1. TaMoNiBe3 (R3m), (0001) surface, no spin: r2SCAN meta-GGA specific surface energy 2.71 J/m2